Within DFT (PBE), AgMnAsS3 in Cc (remark: not the ground state) is found to have a calculated band gap of 0.84 eV.
A 2D sheet of MnTiO2Br2 was studied in DFT (PBE), where its calculated band gap equals 0.00 eV.
Within r2SCAN+D4, 6H-SiC in P6_3mc is found to have a calculated band gap of 2.39 eV. As measured, it has a band gap of 3.0 eV (6H, 300 K).
ordered Mo0.5W0.5S1.5Se0.5 in P3m1 was studied in r2SCAN+rVV10, where its calculated band gap equals 0.84 eV.